Calculated properties

At the r2SCAN + T-matrix and Boltzmann transport level, a Mg interstitial defect in hexagonal gallium nitride (defects of charge +2, no scattering by free electrons or holes, mean over crystal directions) (remark: this method missed its lab check on dopants that give free carriers; the defect's scattering is probably a little low) shows a critical defect concentration for a 10% drop in κL at 300 K of 5.5e+18 cm^-3 and a critical defect concentration for a 50% drop in κL at 300 K of 1e+20 cm^-3.

According to HSE06 (partly with r2SCAN force constants) + T-matrix and Boltzmann transport, Na on C's site in 4H-SiC (P63mc) (4H polytype, hexagonal (h) C site, charge +3, Na relaxed off the site, like an interstitial beside a vacancy, no free-carrier scattering, averaged over directions) (remark: the same calculation in r2SCAN missed its lab check on dopants that give free carriers; the defect's scattering is probably a little low; from a small supercell, whose images affect the defect strongly) has a critical defect concentration for a 10% drop in κL at 300 K of 1.6e+18 cm^-3 and a critical defect concentration for a 50% drop in κL at 300 K of 2.6e+19 cm^-3.

According to r2SCAN + T-matrix and Boltzmann transport, Ge on Al's site in wurtzite AlN (P63mc) (charge +1, no free-carrier scattering, averaged over directions) (remark: this method missed its lab check on dopants that give free carriers; the defect's scattering is probably a little low) has a critical defect concentration for a 10% drop in κL at 300 K of 8.7e+18 cm^-3 and a critical defect concentration for a 50% drop in κL at 300 K of 1.3e+20 cm^-3.

According to HSE06 (partly with r2SCAN force constants) + T-matrix and Boltzmann transport, a substitutional Cl dopant in carbon (C) (Fd-3m, No. 227) (charge state +2, 1 unpaired electron, free-carrier scattering neglected) (remark: the same calculation in r2SCAN missed its lab check on dopants that give free carriers; leaves out scattering by the defect's spin or reorientation; from a small supercell, whose images affect the defect strongly; the force constants are rough) has a critical defect concentration for a 10% drop in κL at 300 K of 1.1e+18 cm^-3 and a critical defect concentration for a 50% drop in κL at 300 K of 1.7e+19 cm^-3.

According to HSE06 (partly with r2SCAN force constants) + T-matrix and Boltzmann transport, H at the As position in B3 aluminum arsenide (charge state +2, off-center H, free-carrier scattering neglected) (remark: the same calculation in r2SCAN missed its lab check on dopants that give free carriers; the defect's scattering is probably a little low) has a critical defect concentration for a 10% drop in κL at 300 K of 1.8e+18 cm^-3 and a critical defect concentration for a 50% drop in κL at 300 K of 2.2e+19 cm^-3.

According to r2SCAN + T-matrix and Boltzmann transport, Ni at the Mg position in B1 magnesium oxide (neutral charge state, spin magnetic moment 2 μB) (remark: this method missed its lab check; leaves out scattering by the defect's spin or reorientation) has a critical defect concentration for a 10% drop in κL at 300 K of 5.8e+19 cm^-3.

At the r2SCAN + T-matrix and Boltzmann transport level, Pt on Al's site in α-Al2O3 (R-3c) (charge +1, no free-carrier scattering, averaged over directions) (remark: this method missed its lab check on dopants that give free carriers; the defect's scattering is probably a little low) shows a critical defect concentration for a 10% drop in κL at 300 K of 1.4e+19 cm^-3 and a critical defect concentration for a 50% drop in κL at 300 K of 2.3e+20 cm^-3.

At the HSE06 (partly with r2SCAN force constants) + T-matrix and Boltzmann transport level, Ta on B's site in zinc-blende BP (F-43m) (charge +2, Ta relaxed off the site, no free-carrier scattering) (remark: the same calculation in r2SCAN missed its lab check on dopants that give free carriers; from a small supercell, whose images affect the defect strongly) shows a critical defect concentration for a 10% drop in κL at 300 K of 7e+17 cm^-3 and a critical defect concentration for a 50% drop in κL at 300 K of 1.4e+19 cm^-3.

According to r2SCAN + T-matrix and Boltzmann transport, a B interstitial defect in cubic indium oxide (charge state +3, free-carrier scattering neglected) (remark: this method missed its lab check on dopants that give free carriers; the defect's scattering is probably a little low) has a critical defect concentration for a 10% drop in κL at 300 K of 2.4e+19 cm^-3 and a critical defect concentration for a 50% drop in κL at 300 K of 4.3e+20 cm^-3.

According to r2SCAN + T-matrix and Boltzmann transport, Ge at the B position in c-boron nitride (charge state +1, free-carrier scattering neglected) (remark: this method missed its lab check on dopants that give free carriers; the defect's scattering is probably a little low) has a critical defect concentration for a 10% drop in κL at 300 K of 3.1e+18 cm^-3 and a critical defect concentration for a 50% drop in κL at 300 K of 6.6e+19 cm^-3.

At the r2SCAN + T-matrix and Boltzmann transport level, H at the As position in cubic gallium arsenide (charge state +2, off-center H, free-carrier scattering neglected) (remark: this method missed its lab check on dopants that give free carriers; the defect's scattering is probably a little low; rough, as an atom is too loosely held to be harmonic) shows a critical defect concentration for a 10% drop in κL at 300 K of 2.5e+18 cm^-3 and a critical defect concentration for a 50% drop in κL at 300 K of 3.6e+19 cm^-3.

According to r2SCAN + T-matrix and Boltzmann transport, B at the Al position in zinc-blende aluminum antimonide (zero net charge) (remark: this method missed its lab check) has a critical defect concentration for a 10% drop in κL at 300 K of 7.5e+18 cm^-3 and a critical defect concentration for a 50% drop in κL at 300 K of 1.5e+20 cm^-3.

According to r2SCAN + T-matrix and Boltzmann transport, Si at the Hf position in monoclinic hafnium oxide (P21/c, No. 14) (isotropic average, charge-neutral defect, Si displaced from the lattice site after relaxation) (remark: this method missed its lab check; the host's anharmonic force constants fit less well than usual) has a critical defect concentration for a 10% drop in κL at 300 K of 2.8e+19 cm^-3 and a critical defect concentration for a 50% drop in κL at 300 K of 4.1e+20 cm^-3.

At the PBEsol (partly with r2SCAN force constants) + T-matrix and Boltzmann transport level, Hf on Ga's site in beta-Ga2O3 (C2/m) (octahedral Ga site, charge +1, no free-carrier scattering, averaged over directions) (remark: the same calculation in r2SCAN missed its lab check on dopants that give free carriers; the defect's scattering is probably a little low) shows a critical defect concentration for a 10% drop in κL at 300 K of 3.1e+19 cm^-3 and a critical defect concentration for a 50% drop in κL at 300 K of 7.1e+20 cm^-3.

According to HSE06 (partly with r2SCAN force constants) + T-matrix and Boltzmann transport, a substitutional S dopant in germanium-I (zero net charge) (remark: the same calculation in r2SCAN missed its lab check; rough, as its electronic state depends on the k-points; the force constants are rough) has a critical defect concentration for a 10% drop in κL at 300 K of 6.8e+18 cm^-3 and a critical defect concentration for a 50% drop in κL at 300 K of 1.1e+20 cm^-3.

According to r2SCAN + T-matrix and Boltzmann transport, Ta at the In position in indium gallium zinc oxide (ZnInGaO4) (R3m, No. 160) (ordered approximant, +2 charged defect, excl. free-carrier scattering, directional avg.) (remark: this method missed its lab check on dopants that give free carriers; the defect's scattering is probably a little low; the real, disordered material conducts heat much less well) has a critical defect concentration for a 10% drop in κL at 300 K of 3.9e+19 cm^-3 and a critical defect concentration for a 50% drop in κL at 300 K of 9.7e+20 cm^-3.

According to HSE06 (partly with r2SCAN force constants) + T-matrix and Boltzmann transport, S at the O position in rutile germanium dioxide (P42/mnm, No. 136) (defect charge q = 0, orientation-averaged) (remark: the same calculation in r2SCAN missed its lab check) has a critical defect concentration for a 10% drop in κL at 300 K of 3.7e+19 cm^-3 and a critical defect concentration for a 50% drop in κL at 300 K of 5.9e+20 cm^-3.

According to PBEsol (partly with r2SCAN force constants) + T-matrix and Boltzmann transport, a N interstitial defect in c-boron arsenide (charge state +1, free-carrier scattering neglected) (remark: the same calculation in r2SCAN missed its lab check on dopants that give free carriers; from a small supercell, whose images affect the defect strongly; rough, as an atom is too loosely held to be harmonic; rough, as its distortion may be an artifact of one k-point) has a critical defect concentration for a 10% drop in κL at 300 K of 6.1e+17 cm^-3 and a critical defect concentration for a 50% drop in κL at 300 K of 6.4e+18 cm^-3.

According to r2SCAN + T-matrix and Boltzmann transport, Hf at the Ga position in zinc-blende gallium phosphide (charge state +1, free-carrier scattering neglected) (remark: this method missed its lab check on dopants that give free carriers; the defect's scattering is probably a little low) has a critical defect concentration for a 10% drop in κL at 300 K of 7.8e+17 cm^-3 and a critical defect concentration for a 50% drop in κL at 300 K of 2e+19 cm^-3.